Simulation summary

Within r²SCAN, YNi2 [P6/mmm] is found to have a ⟨ε2^inter⟩ (800–2500 nm) of 31.

CrMn₅Fe₂ [I4/mmm, tetragonal] was studied in r²SCAN, where its mean Bader charge on chromium atoms equals 0.25 e, its mean Bader charge on manganese atoms equals 0.10 e and its mean Bader charge on iron atoms equals -0.38 e.

Within HSE06, K₂NpTaO₆ [Fm3̄m, cubic] is found to have a calculated direct gap Eg^dir of 2.67 eV.

Within r²SCAN, SrNiSn₂ [Pnma, orthorhombic] is found to have an electric field gradient Vzz at Sr of 1.06 ×10²¹ V/m², an asymmetry parameter of the electric field gradient at Sr of 0.89, a magnitude of e²qQ/h at the Sr site of 7.84 MHz, a highest zero-field quadrupole resonance frequency of the Sr nuclei of 1.22 MHz, an electric field gradient Vzz at Ni of 1.17 ×10²¹ V/m² and an asymmetry parameter of the electric field gradient at Ni of 0.66.

Ba₂Sr(BO₃)₂ [R3̄m, rhombohedral] was studied in r²SCAN, where its ab-plane hole mass equals 1.3 m_0 and its m*h,∥c equals 17 m_0.

Within r²SCAN+rVV10, Sr₄Ir [Cmce, orthorhombic] is found to have a 11 component of the elastic stiffness tensor in Voigt notation of 40.5 GPa, a 12 component of the elastic stiffness tensor in Voigt notation of 7.5 GPa, a 13 component of the elastic stiffness tensor in Voigt notation of 12.1 GPa, a 22 component of the elastic stiffness tensor in Voigt notation of 29.3 GPa, a 23 component of the elastic stiffness tensor in Voigt notation of 5.9 GPa and a 33 component of the elastic stiffness tensor in Voigt notation of 34.9 GPa.

Within r²SCAN+U, PbMgNiO4 [Imma] is found to have a TN of 17 K, a T_MFA of 27 K, a Curie–Weiss temperature of -4.1 K, an energy span of the magnon dispersion of 13 meV, a spin-wave velocity vsw (maximum) of 2.6 km s⁻¹ and a minimum magnon velocity v_min of 1.5 km s⁻¹.

Within r²SCAN, Mg3AgAl3Ge2 [P-62m] is found to have an enthalpy of formation of -0.15 eV/atom.

In₂O(AsO₄) [P1̄, triclinic] was studied in r²SCAN, where its electric field gradient Vzz at As equals 2.57 ×10²¹ V/m², its asymmetry parameter of the electric field gradient at As equals 0.74, its magnitude of e²qQ/h at the As site equals 19.3 MHz and its highest zero-field quadrupole resonance frequency of the As nuclei equals 10.5 MHz.

Na₂LiNpS₄ [P2/m, monoclinic] was studied in HSE06, where its calculated direct gap Eg^dir equals 1.79 eV.

Within r²SCAN, ScTiCoNi [F4̄3m, cubic] is found to have a mean Bader charge on scandium atoms of 1.49 e, a mean Bader charge on titanium atoms of 1.26 e, a mean Bader charge on cobalt atoms of -1.31 e and a mean Bader charge on nickel atoms of -1.45 e.

Within r²SCAN+rVV10, K₄FeP₂S₈ [P1̄, triclinic] is found to have an electric field gradient Vzz at Fe of 4.92 ×10²¹ V/m², an asymmetry parameter of the electric field gradient at Fe of 0.24, an electric field gradient Vzz at P of 2.23 ×10²¹ V/m² and an asymmetry parameter of the electric field gradient at P of 0.93.

Within r²SCAN, PbFCl-type CaClF is found to have a m*_DOS (electrons) of 0.69 m_0, an effective density of states in the conduction band at 300 K of 1.4e+19 cm⁻³, an energy of the next conduction band above the lowest one of 0.85 eV, an effective mass (holes) of 7.7 m_0, a DOS effective mass m*_DOS (holes) of 17 m_0 and a 300 K effective density of valence-band states NV of 1.8e+21 cm⁻³.

Within r²SCAN+rVV10, CaNi₄Bi₁₂ [Im3̄, cubic] is found to have a Fermi-level density of states g(EF) in the presence of SOC of 0.56 per eV per atom.

Fe6OF11 [Cm] was studied in r²SCAN+U shifted to the HSE06 gap, where its refractive index extrapolated to infinite wavelength equals 1.65, its ε∞ equals 2.72, its refractive index at 589 nm equals 1.69, its birefringence in the long-wavelength limit equals 0.120, its optical anisotropy Δn (589 nm) equals 0.170 and its direct absorption onset at α = 1 μm⁻¹ equals 1.95 eV.

CaNbF6 [P-1] was studied in r²SCAN, where its average Bader volume of Ca equals 12.0 Å^3, its average Bader volume of Nb equals 10.6 Å^3 and its average Bader volume of F equals 17.4 Å^3.

Within r²SCAN, LaYPd₂ [Amm2, orthorhombic] is found to have an intraband plasma frequency of 4.19 eV, a vF,rms of 5.11 ×10⁵ m/s, a λ × ρ0 of 14.8 ×10⁻¹⁶ Ω m², a lowest plasma frequency ωp of 3.39 eV, a largest intraband plasma frequency of 4.72 eV and a best-axis ρλ of 11.8 ×10⁻¹⁶ Ω m².

Zr₈CN₂ [C2/m, monoclinic] was studied in r²SCAN, where its electron occupation of the 4d subshell per zirconium atom equals 2.9, its DOS-weighted average of E − EF over occupied Zr 4d states equals -1.72 eV, its electron occupation of the 2p subshell per carbon atom equals 3.3, its DOS-weighted average of E − EF over occupied C 2p states equals -2.95 eV, its electron occupation of the 2p subshell per nitrogen atom equals 4.1 and its DOS-weighted average of E − EF over occupied N 2p states equals -4.55 eV.

Er₃AmS₆ [P2₁/m, monoclinic] was studied in r²SCAN, where its electron occupation of the 5d subshell per erbium atom equals 1.8, its electron occupation of the 6d subshell per americium atom equals 1.9, its electron occupation of the 5f subshell per americium atom equals 6.4, its occupied Am 5f band centre relative to the VBM equals -0.90 eV, its electron occupation of the 3p subshell per sulfur atom equals 4.7 and its occupied S 3p band centre relative to the VBM equals -2.40 eV.

Within r²SCAN+U, MgGa₂VO₆ [P1, triclinic] is found to have a Pugh's ratio B/G of 2.18, a longitudinal sound velocity of 7.84 km s⁻¹, a shear wave velocity of 4.19 km s⁻¹, a mean sound velocity vm of 4.68 km s⁻¹, a Debye temperature θD of 650 K and an amorphous limit of the lattice thermal conductivity of 2.0 W/(m K).

Sc₄NS₃ [Cmmm, orthorhombic] was studied in r²SCAN, where its hyperbolic window width equals 0.00 eV and its ⟨ε2^inter⟩ (800–2500 nm) equals 26.

Nb2Ir2SnGe [Pm] was studied in HSE06, where its calculated direct gap Eg^dir equals 1.55 eV, its calculated E_gap with SO coupling equals 1.20 eV and its calculated lowest direct bandgap including spin-orbit interaction equals 1.48 eV.

Within r²SCAN+rVV10, CaY₅Te₆ [C2/m, monoclinic] is found to have an ε′(633 nm) of -0.76 and an ε2 at 633 nm of 2.5.

V₃Se₂S₂ [C2/m, monoclinic] was studied in r²SCAN, where its shear modulus μ equals 55.3 GPa, its E-modulus equals 133 GPa, its Poisson's ratio equals 0.20, its density equals 4.89 g cm⁻³, its bulk modulus (K) equals 74.1 GPa and its universal anisotropy index (5G_V/GR + KV/KR − 6) equals 0.25.

Within r²SCAN, GdNpRu2 [P4/mmm] is found to have a mean Bader charge on gadolinium atoms of 1.32 e, a mean Bader charge on neptunium atoms of 1.00 e and a mean Bader charge on ruthenium atoms of -1.16 e.

CaCoH₄ [Cmcm, orthorhombic] was studied in HSE06, where its calculated bandgap Eg for a single spin orientation equals 4.42 eV.

Within r²SCAN, Zr₂Cu₂Ga [Immm, orthorhombic] is found to have a L* of 79, an a* coordinate in CIELAB color space of -1, a CIELAB yellow-blue coordinate b* of 11 and a CIE 1976 a,b chroma of 11.

HfCoPdZn [F4̄3m, cubic] was studied in r²SCAN, where its unscreened Drude ħω_p equals 3.93 eV, its lowest plasmon frequency equals 14.28 eV, its solar absorptance at zero transmittance equals 45 %, its luminous transmittance of a 10 nm thick film equals 26 % and its ⟨ε2^inter⟩ (800–2500 nm) equals 32.

CoCm₂(SO₄)₂(TeO₃)₂ [P1̄, triclinic] was studied in HSE06, where its maximum magnitude of the sphere-integrated Cm moment equals 6.46 μB and its highest Co on-site moment magnitude within atom-centered spheres equals 2.63 μB.

Ba4SrCa [P2/m] was studied in r²SCAN, where its calculated electronic band gap equals 0.00 eV.

MoFe₄ [I4/mmm, tetragonal] was studied in r²SCAN, where its shortest Fe–Fe bond length equals 2.48 Å and its shortest Mo–Fe distance equals 2.59 Å.

Within r²SCAN+rVV10, PbSe₂ [I4/mcm, tetragonal] is found to have an electron occupation of the 6s subshell per lead atom of 2.0, a DOS-weighted average of E − EF over occupied Pb 6s states of -7.92 eV, an electron occupation of the 6p subshell per lead atom of 1.6, an electron occupation of the 4p subshell per selenium atom of 4.3 and a DOS-weighted average of E − EF over occupied Se 4p states of -3.22 eV.